First-principles data

Task: estimate the DFT-r2SCAN result for Se_{Te}^{0} (site 5 of 5) in a sheet of In2Ga4Te5Se (36 atoms per supercell) (remark: doubtful).
Answer: ionization energy 5.36 eV

Task: estimate the BLYP+D3 result for a freestanding sheet of kermesite (Sb2OS2) (1 layer thick).
Answer: ionization energy 4.88 eV

Task: estimate the TASK result for a freestanding sheet of Po3Bi2 in R-3m (thickness of 2 layers).
Answer: ionization energy 4.70 eV

Task: estimate the DFT-HSE06 result for a (010)-oriented MgCuInTe3 surface in Cm (6.6 Å thick layer).
Answer: ionization energy 5.47 eV

Q: What does N12-SX give for a (110)-oriented RaTe surface in Fm-3m (12.6 Å thick layer)?
A: The ionization energy is 4.00 eV.

Q: What does DFT-PBEsol give for the (100) surface of SiSn in Pnnm (12.0 Å film, hydrogen-capped)?
A: The ionization energy is 4.73 eV.

Task: estimate the r²SCAN+rVV10 result for a (010)-oriented Na2CN2 surface in C2/m (19.8 Å thick layer).
Answer: ionization energy 4.53 eV

Task: estimate the HSE12 result for a (110)-oriented SnPo surface in F-43m (7.6 Å thick layer) (remark: doubtful: this k-mesh is coarse for a metal).
Answer: ionization energy 4.66 eV

Q: What does TM give for the (11-20) surface of YTlSSe in P63mc (8.0 Å film)?
A: The ionization energy is 4.61 eV.

Task: estimate the vdW-DF-C09 result for a (100)-oriented HgTl4S2 surface in P-1 (7.8 Å thick layer).
Answer: ionization energy 4.33 eV

Task: estimate the HSE06+D3 result for a freestanding sheet of Hf2S3Te in C2/m (thickness of 2 layers).
Answer: ionization energy 5.39 eV

Task: estimate the MS2 result for a (010)-oriented CsAuS surface in Cmcm (8.4 Å thick layer).
Answer: ionization energy 3.96 eV

Task: estimate the MS1 result for the (100) surface of Mg3Hg2Se5 in I-4m2 (6.4 Å film).
Answer: ionization energy 5.23 eV

Task: estimate the DFT-r2SCAN result for a (010)-oriented Ga3NPAs surface in Imm2 (7.4 Å thick layer).
Answer: ionization energy 4.85 eV

Task: estimate the DFT-r2SCAN result for the (001) surface of RbSrCl3 in Pnma (15.2 Å film).
Answer: ionization energy 7.06 eV

Task: estimate the DFT-r2SCAN result for a (110)-oriented Na2Tl3Br5 surface in C2/m (8.4 Å thick layer).
Answer: ionization energy 5.79 eV

Task: estimate the HSE03 result for a (11-20)-oriented Y2ScAlO6 surface in R-3 (8.2 Å thick layer).
Answer: ionization energy 6.84 eV

Task: estimate the vdW-DF-cx result for a sheet of TiPtSe4.
Answer: ionization energy 5.44 eV

Task: estimate the DFT-HSE06 result for a sheet of TiSn2Pt2Se10.
Answer: ionization energy 6.13 eV

Task: estimate the DFT-r2SCAN result for the (11-20) surface of La2Ni2AsP in P-6m2 (4.1 Å film).
Answer: ionization energy 3.28 eV

Task: estimate the optPBE-vdW result for a (110)-oriented Rb2PdH2 surface in I4/mmm (9.0 Å thick layer).
Answer: ionization energy 3.40 eV

Q: What does DFT-HSE06 give for a (010)-oriented Pb2Sn2HgS5 surface in Cm (6.2 Å thick layer)?
A: The ionization energy is 5.14 eV.

Task: estimate the HSE03 result for a sheet of HfPtSe2Te2 (remark: doubtful).
Answer: ionization energy 5.21 eV

Q: What does DFT (LDA) give for a (010)-oriented Ag2PdF4 surface in P2_1/c (8.7 Å thick layer)?
A: The ionization energy is 6.22 eV.

Task: estimate the DFT-HSE06 result for the (100) surface of Ga5As3Sb2 in I-4m2 (4.1 Å film).
Answer: ionization energy 5.24 eV

Q: What does DFT-HSE06 give for the (010) surface of Si in P21/m (9.6 Å film, hydrogen-capped)?
A: The ionization energy is 5.34 eV.

Task: estimate the HISS result for a (010)-oriented Ag2SnTiS4 surface in Pmn2_1 (13.1 Å thick layer).
Answer: ionization energy 6.24 eV

Task: estimate the r²SCAN+D3(BJ)-ATM result for a (11-20)-oriented Na2TiTeO6 surface in R-3 (5.4 Å thick layer).
Answer: ionization energy 6.32 eV

Task: estimate the TPSS result for a freestanding sheet of Sb2STe2 in P2/m (thickness of 3 layers).
Answer: ionization energy 4.99 eV

Task: estimate the HISS+SOC result for the (100) surface of Pb2SeTe in I41/amd (12.6 Å film).
Answer: ionization energy 4.90 eV

Task: estimate the TASK result for a (110)-oriented Ba2PN3 surface in Cmcm (16.4 Å thick layer).
Answer: ionization energy 1.87 eV

Task: estimate the DFT-r2SCAN result for Al substituting for Mn in a sheet of CaMnCl4 (1 in 6).
Answer: ionization energy 3.44 eV